Within B3LYP-D4/C-PCM with 12 explicit outer waters, aqueous [Ga(CH3O3S)(H2O)5]²⁺ (octahedral, singlet, ligand bound by 1 sulfuryl O; ligand, in any protonation state: methanesulfonate) is found to have a mean bond length from Ga to the ligand's sulfuryl O of 2.002 Å, an average gallium–water bond length of 1.992 Å, a number of H-bonds donated by the solute to the outer waters of 9 and a no. of H-bonds accepted from outer H₂O of 1.
Within harmonic transition-state theory on RPBE//rev-vdW-DF2, SiH2Cl2(ads) → SiHCl2(ads) + H(ads) on Si-terminated Mo3Si(110) is found to have a 200 °C forward rate constant, log10(k/s⁻¹) of 10.7, a 300 °C forward rate constant, log10(k/s⁻¹) of 11.2, a 400 °C forward rate constant, log10(k/s⁻¹) of 11.6 and a log10 of the probability of reaction per surface impingement from the gas at 300 °C of -0.1.
a free-standing (100) film of 5 cation layers cut from θ (C2/m) Al2O3 (indexed on a 11.8 × 2.9 × 5.6 Å cell, bare) was studied in PBEsol on r2SCAN+rVV10 geometries (remark: not checked against measurements), where its E_surf (mean of both faces) equals 1.0 J/m^2, its energy relative to the bulk α (corundum, R-3c) phase equals 305.9 meV per cation, its energy of the crystal that it was cut from relative to the bulk α (corundum, R-3c) phase equals 94.7 meV per cation and its absolute difference in E_vac between the top and bottom surfaces equals 2.46 eV.
The reaction Ru(acac)2(CO)2 → Ru(acac)(CO)2* + acac* (Ru(acac)2(CO)2 = bis(acetylacetonato)dicarbonylruthenium) on clean (110) surface of tungsten (1.48 nm² supercell) was studied in RPBE//r2SCAN+rVV10 (remark: r2SCAN+rVV10 missed its lab check on barriers; crowded by its periodic images; the saddle covers only part of the step), where its TS energy relative to separated reactants equals -1.34 eV.
Within rev-vdW-DF2, an ordered monolayer of the thiol C11H25NS (R-SH → RS* + H*, R = 11-aminoundecyl, H* on a surface anion) on clean monoclinic HfO2(-111) (coverage 4.58 molecules nm⁻², 2 per surface cell) (remark: protons moved, so the layer isn't quite the equation's product) is found to have a number of gauche dihedrals in the tail chains of 0 per cell, an average number of molecule–surface bonds of 1 per molecule and an average distance from the adsorbate's S to the surface Hf atoms it is bonded to of 2.75 Å.
the gas-phase reaction Ru(EtCp)(dmpd) → Ru(dmpd) + EtCp (dmpd: 2,4-dimethylpentadienyl) was studied in a collision-limit estimate on r2SCAN-D4//PBE0-D3(BJ) with Lindemann falloff (remark: not checked against measurements), where its log10 of the upper-bound first-order rate constant (s⁻¹) at 300 °C under 100 Pa of N2 equals -22.8.
the gas-phase dissociative ionization e⁻ + 4-FC6H4NH2 → C6H4F⁺ (SMILES Fc1cc[c]cc1) + NH2 + 2 e⁻ (parent molecule: 4-fluoroaniline) was studied in CCSD(T)//ωB97X-D3(BJ), where its 0 K thermochemical limit for the reaction equals 12.99 eV.
Within ωB97M-V//r2SCAN+rVV10, the reaction Y(tfac)* + Htfac(g) → Y(tfac)2* + H* (on O) (tfac = trifluoroacetylacetonate) at a top Y atom (originally bonded to 5 O) on pristine bixbyite Y2O3(111) surface (1.94 nm² surface cell) (remark: not checked against measurements; a state may be metastable) is found to have an energy of reaction for ligand uptake of -2.34 eV.
Ta in place of one Si atom 0.6 Å below the Si-terminated hexagonal MoSi2(10-11) surface was studied in rev-vdW-DF2, where its height of Ta relative to the top atomic plane of the clean surface equals -0.27 Å, its displacement Δr of Ta from its nominal lattice site equals 0.32 Å, its distance between Ta and the closest Si atom equals 2.66 Å, its distance between Ta and the closest Mo atom equals 2.73 Å, its Ta Bader charge equals 0.74 e and its maximal displacement magnitude among host atoms equals 0.13 Å.
Within DFT-PBEsol, PtCu3 (space group Pm-3m) (structure optimized with r2SCAN) is found to have a ρ₀λ product (constant mean free path approximation) of 8.74 ×10⁻¹⁶ Ω m².
single Li atom on freestanding 1H-phase MoS2 monolayer with two S vacancies on opposite faces at nearest sites (at its adsorption site) was studied in r2SCAN+rVV10, where its Bader charge on the Li atom equals 0.92 e, its Hirshfeld-partitioned spin magnetization on Li equals 0.01 μB, its M_tot equals 1 μB, its minimum Li–S distance equals 2.55 Å and its minimum Li–Mo distance equals 2.97 Å.
gaseous SnH3(vinyl)⁺ (doublet, rearranged, cation of: trihydrido(vinyl)tin) was studied in ωB97X-D3(BJ), where its zero-point vibrational energy equals 1.801 eV.
Within transition-state theory with Eckart tunneling on ωB97M-V//ωB97X-D3(BJ), the gas-phase abstraction reaction of In(CH3)3 with CH3 to give In(CH2)(CH3)2 and CH4 is found to have a log₁₀ reaction probability per collision (100 °C, high-pressure limit) of -10.1, a log₁₀ reaction probability per collision (200 °C, high-pressure limit) of -9.0, a log₁₀ reaction probability per collision (300 °C, high-pressure limit) of -8.2 and a log₁₀ reaction probability per collision (400 °C, high-pressure limit) of -7.5.
Within r2SCAN+rVV10//rev-vdW-DF2, the reaction chain-C6* → CCCCC* + C* on Si-terminated MnP-type RhSi(011) (axes b < a < c) (chain-C6: a chain of bare carbon atoms) (remark: not checked against measurements) is found to have an energy of reaction with all species adsorbed separately of 0.98 eV.
YPt2B (space group P6222) (structure optimized with r2SCAN) was studied in r2SCAN + Boltzmann transport with a constant relaxation time (remark: this method missed its lab check on Hall coefficients for a constant mean free path; the mean Hall coefficient's sign depends on the scattering that is assumed), where its ordinary R_H (B ∥ a, B → 0, 295 K) equals -32.2 ×10⁻¹⁰ m³/C, its low-field ordinary Hall coeff. (295 K, B ∥ c, n-type negative) equals -40.4 ×10⁻¹⁰ m³/C and its ordinary ⟨R_H⟩ (295 K, B → 0, orientation average) equals -35.0 ×10⁻¹⁰ m³/C.
Within DD-PBE0 on HSE06 geometries, Ni(Si) in diamond cubic Si (charge +1, spin 1/2, about C3v symmetry, nucleus: Si with 4 Si at 2.35 to 2.37 Å, 5.99 Å from the atom with the most spin, mean of 3 alike) (remark: sensitive to the k-mesh; the isotropic part lacks core polarization) is found to have an isotropic hyperfine constant a(²⁹Si) of -5.10 MHz and a b(²⁹Si) (A∥ = a + 2b) of -1.61 MHz.
Within HSE06 + one-dimensional multiphonon theory, interstitial Ti in beta-Si3N4 (space group P63/m) (net spin 3 μB at charge +1 and 2 μB at charge 0) (remark: one charge is never the lowest (negative U); the carrier changes its orbital on the way; from an extrapolated curve; other routes probably dominate; such values missed their lab check badly, and real capture can be far faster) is found to have an electron-capture cross section of the +1 charge state at 300 K, direct multiphonon process of 5.9e-18 cm², an electron-capture cross section of the +1 charge state at 150 K, direct multiphonon process of 1.1e-17 cm², an electron-capture cross section of the +1 charge state at 450 K, direct multiphonon process of 4e-18 cm², a direct multiphonon rate coefficient for electron capture at T = 300 K into the defect with initial charge q = +1 of 8.1e-11 cm³/s and an apparent activation energy for thermally activated electron capture, from σ_n(T) near 300 K, capture at charge +1 of -0.02 eV.
gaseous SiH2(NHtBu) (name: (tert-butylamido)dihydridosilicon) was studied in PBE0-D3(BJ)//ωB97X-D3(BJ) (remark: not checked against measurements), where its IE_v equals 7.12 eV, its adiabatic IE equals 6.28 eV, its vertical electron affinity (VEA) equals 0.23 eV, its adiabatic electron affinity E_ea equals 0.99 eV and its negative-ion vertical detachment energy equals 1.71 eV.
Within PBE0-D3(BJ) on r2SCAN+rVV10 geometries, the reaction Si-O + H2O → Si-OH + H-O of one molecule with one Si-O bond in CaMgSi2O6 glass (attack at Si with 4 O nearest neighbors, breaking a typical 1.59 Å bond to O, which has 1 Si and 2 Ca neighbors and bond angles of 129° and 130° with that bond) (remark: barely checked against measurements; a learned potential made the glass; other bonds change too; probably about 0.2 eV too low, to judge by coupled cluster on molecules; the search is unsure in glasses with a metal; the highest of 2 saddles; the attacked bond doesn't fully break; a higher saddle may lie on the way) is found to have a transition-state energy relative to the gas-phase molecule and pristine glass of 0.96 eV.
The reaction Hf* + 4 F* + Zn(C2H5)2(g) → Hf vacancy + HfF3(C2H5)(g) + ZnF(C2H5)(g) at a top Hf atom (originally bonded to 6 F) on HfF4(100) (1.52 nm² surface cell) was studied in r2SCAN+rVV10 (remark: this method missed its lab check on which materials etch), where its overall reaction energy per atom removed equals 4.68 eV.
one Al atom on free-standing pristine monolayer 1H-WS2 (where it lands, in a periodic sheet of 81 atoms) was studied in HSE06+rVV10 on r2SCAN+rVV10 geometries (remark: the spin state depends on the k-mesh), where its highest occupied level relative to vacuum on the atom side equals -3.89 eV and its bottom empty electronic level, measured from the vacuum level on the side where the atom sits equals -3.63 eV.
Within r2SCAN+rVV10, HfO2 (polar orthorhombic, No. 29) doped with Lu and Ta on 12.5% and 12.5% of the cation sites respectively (at zero stress, one Hf24Lu4Ta4O64 SQS realization, spatially uniform switching, roles of polar and spacer layers exchanged) (remark: not checked against measurements; another path to the same state is lower) is found to have a ΔE_sw (switching barrier) of 74.3 meV per formula unit.
the RhCl2* + H* → RhCl* + HCl* step on the (111) surface of Rh was studied in RPBE//rev-vdW-DF2 (remark: only an estimate, as no saddle converged; the top lies below the separated reactants or products), where its barrier height from the separately adsorbed reactants equals 1.35 eV.
Within DFT (LDA), La-doped wurtzite Al0.67Sc0.33N with La on 16.7% of cation sites ((0001) layer under equibiaxial strain of -3%, one Al24Sc16La8N48 special quasi-random cell, domain-wall-free polarity inversion through the h-BN-like layered structure) (remark: not checked against measurements) is found to have a ΔE_sw (switching barrier) of 351.7 meV per formula unit, an E_reversed − E_initial (dopants fixed in place) of 1.7 meV per formula unit and a P_s along c (ΔP/2) of 113.4 μC cm⁻².